First-principles data

TiReS4 in P-6m2, on the lattice of WReS4 by LDA -> calculated band gap 0.00 eV
willemite-II Si3N4 in I-43d, cubic by vdW-DF-cx -> calculated band gap 3.98 eV [experiment: Si3N4 (amorphous): band gap 5.0 eV (stoichiometric)]
Y2MgGeS6 in P-6m2, hexagonal, at a pressure of 4 GPa by r2SCAN -> calculated band gap 0.00 eV
TiFe2O5 in Cmc2_1, orthorhombic, uniaxial strain ∥ [100]: +3% by revPBE -> calculated band gap 0.59 eV [experiment: unstrained TiFe2O5 (pseudobrookite, Cmcm): band gap 2.3 eV]
Hg2SSe in P3m1, -2% biaxial strain in the (0001) plane by LDA -> calculated band gap 0.00 eV
ScAlN2 in R-3m by PBE -> calculated band gap 0.77 eV
ZrSSe in P3m1, on the lattice of SnSSe by PBE+D3(BJ) -> calculated band gap 0.58 eV [experiment: ZrSSe (P-3m1): band gap 1.46 eV (single crystal, n-type, approximate)]
AuKS5 in Ibam, orthorhombic, +3.6% [010]/[001] shear strain by HSE06@PBE -> calculated band gap 2.59 eV